DFT results

Formula & Symmetry & System & Method & Remark & Density of states within about 0.2 eV of the Fermi energy [states/eV per atom] \\
\hline
rhenium ditelluride (ReTe$_2$) & Pa-3 & (110) surface, 4.6 Å thick film & GGA-PBE & - & 0.818 \\
Cu$_2$Ge$_2$Th & - & slab model of the (100) surface, ~8 Å thick, indexed on the ordered crystal's axes, outermost Cu replaced by Au & rev-vdW-DF2 & doubtful & 0.528 \\